DFT results

r²SCAN gives monoclinic GeHfO₈SiTi (Pm) a volume of 10.0 Å³/atom.
PBE+D3(BJ) gives monoclinic Hf₄Se₅Te₃ (Cm) a lattice parameter along the a axis of 26.11 Å, a b of 3.758 Å, a c-axis lattice parameter of 6.528 Å and an interaxial angle β in the conventional cell of 104.4 deg.
r²SCAN gives hexagonal CrMo₃N₄ (P6̄m2) (remark: doubtful) a DOS within ~0.2 eV of E_F of 0.510 states/eV per atom.
LDA gives a neutral vacant tungsten site (Vac(W)) (site 1 of 2) in a sheet of MoS₆W₂ (27 atoms per supercell, pure elements as reference) a defect formation enthalpy ΔH_f of 7.39 eV.